DFT results

Mg2BeB2C (space group No. 187) by DFT (r2SCAN) => bulk modulus 144 GPa
PdBe2 (space group Pnma) by DFT (r2SCAN) => London penetration depth without defects in r2SCAN, with any correction for spin-orbit coupling 40 nm, coherence length without defects in r2SCAN, with any correction for spin-orbit coupling 2067 nm, product of λ and the phonons' mean square energy in r2SCAN, with any correction for spin-orbit coupling 557 meV², logarithmic mean energy of the phonons that couple 27.5 meV
Pt4Ge3Sb2Te3 (space group No. 146) by r2SCAN+rVV10 => volume 21 Å³ per atom
CrB2 (space group No. 166), spin-orbit: if heavy by DFT (r2SCAN) => resistivity at 300 K of a square wire 8 nm wide in r2SCAN, with any correction for spin-orbit coupling 13.6 μΩ cm
Ba2CdAsP (space group No. 36) by AMSET without the carriers' screening of phonons (r2SCAN's bands fitted to HSE06's, with spin-orbit coupling) => share of polar phonons in the pure crystal's scattering of electrons at 900 K 98 %, ratio of the best axis's peak power factor with electrons at 900 K by AMSET to the worst axis's at that doping 206.6, peak power factor with electrons at 900 K by AMSET along the best axis 15.2 μW/(cm K²), conductivity with 10¹⁹ electrons per cm³ at 900 K by AMSET 40 S/cm, mobility with 10¹⁹ electrons per cm³ at 900 K by AMSET 25 cm²/(V s)
Mg6Cd2SeS7 (space group No. 139) by DFT (r2SCAN) => volume 19 Å³ per atom
SrCa3ZnSi7 (space group No. 187), spin-orbit: if heavy by r2SCAN with the coupling to phonons => Sommerfeld coefficient γ in r2SCAN, with any correction for spin-orbit coupling 27.83 mJ/(mol K²)
CuScSe2 (space group P3m1) by HSEsol => formation energy -1.3 eV per atom
CsKIn2Sb8 (space group C2) by r2SCAN+rVV10 => volume 38 Å³ per atom
monoclinic AlNbO4 (space group C2/m) by r2SCAN with the gap of HSE06, with independent particles => film's extinction coefficient k at 193 nm 0.88, film's refractive index n at 193 nm 2.77
TaVO4 (space group I41md) by HSE06, on the structure from r2SCAN+U => electronic permittivity 5.08
Ga8Ge2As8H9Cl8F (space group No. 156) by hybrid DFT (HSE06) => calculated band gap 1.6 eV
Pb6ZrO8 (space group No. 139) by r2SCAN with the gap of HSE06, with independent particles => film's extinction coefficient k at 248 nm 1.63, film's refractive index n at 248 nm 2.93
CaYPd6B (space group No. 216) by DFT (r2SCAN) => formation energy -0.8 eV per atom
LiPtIn2 (space group No. 225) by r2SCAN+rVV10, from the Fermi surface => mean plasma frequency 7.39 eV
In3O (space group R-3m) by DFT (r2SCAN) => density 6.95 g/cm³, cohesive energy 3.25 eV/atom, states at Fermi level 0.31 per eV per atom
HgAsP (space group No. 92), temperature: 300 by Boltzmann equation in r2SCAN => mean width of the phonons, as a share of their frequency, at 300 K by the Boltzmann equation in r2SCAN 2.87 %, share of the lattice thermal conductivity that is tunnelling between modes at 300 K by the Boltzmann equation in r2SCAN 11.91 %
ScAlF6 (space group P312) by DFT (r2SCAN) => magnetic moment 0.0 μB per atom
Cs4GaAlBi4 (space group No. 62), temperature: 300 by DFT (r2SCAN) => lattice thermal conductivity in its best direction at 300 K by the Boltzmann equation in r2SCAN 0.38 W/(m K), mean lattice thermal conductivity with one isotope of each element at 300 K by the Boltzmann equation in r2SCAN 0.29 W/(m K), share of the heat-carrying phonons' scattering that is by four-phonon collisions at 300 K by the Boltzmann equation in r2SCAN 12.3 %, free path beyond which half of the heat is carried at 300 K by the Boltzmann equation in r2SCAN 18.0 nm, lattice thermal conductivity along a at 300 K by the Boltzmann equation in r2SCAN 0.22 W/(m K), lattice thermal conductivity along b at 300 K by the Boltzmann equation in r2SCAN 0.26 W/(m K)
Ra6Pt2TlBi (space group No. 26) by r2SCAN+rVV10 => bulk modulus 25 GPa
ordered Ge0.75Si0.25 (space group No. 156) by hybrid DFT (HSE06) => calculated least direct gap 0.66 eV
(010) Ca2GaAlO5 surface (space group No. 46) by DFT (r2SCAN) (remark: may be polar) => surface energy 2.3 J/m²
K2ThCl6 (space group No. 189) by DFT-PBEsol => magnetic moment 0.0 μB per atom
(11-20) ZnGe2Se surface (space group No. 160) by r2SCAN+rVV10 => surface energy 0.9 J/m²
HgAl2SiSb4 (space group No. 82), wavelength: 940, thickness: 600, diameter: 5, bias: 1.2, gap: HSE06, bands: hse06 by HSE06, with r2SCAN's spin-orbit correction => calculated band gap in the photodiode 0.53 eV
VRuB4 (space group No. 59), spin-orbit: if heavy by DFT (r2SCAN) => phonon-limited resistivity at 300 K along the best direction in r2SCAN, with any correction for spin-orbit coupling 9.01 μΩ cm, ratio of the highest to the lowest resistivity by direction in r2SCAN, with any correction for spin-orbit coupling 7.25, phonon-limited resistivity at 77 K by Ziman's formula 0.85 μΩ cm, rise of the phonon-limited resistivity with temperature at 300 K in r2SCAN, with any correction for spin-orbit coupling 0.503 % per K, Drude lifetime of the electrons at 300 K in r2SCAN, with any correction for spin-orbit coupling 18.3 fs, plasma energy in r2SCAN, with any correction for spin-orbit coupling 3.81 eV
TiRuTe (space group F-43m) by DFT (r2SCAN) (remark: with spin-orbit coupling) => energy above competing phases 47 meV/atom
Zr13Tc2 (space group No. 87) by DFT (r2SCAN) => calculated band gap 0.0 eV
(010) SrSbO2Br surface (space group No. 63) by DFT (r2SCAN) => ionization energy 6.1 eV
Ag2In4Se7 (space group C2) by DFT (r2SCAN) => shear modulus 14 GPa, Young's modulus 37 GPa
(001) Ag3In8Ga surface (space group No. 89) by DFT (r2SCAN) => surface energy 0.6 J/m²
Cs4Te3O9 (space group C2), (11-1) surface by DFT (r2SCAN) (remark: perhaps lowered by a distortion) => surface energy 0.2 J/m²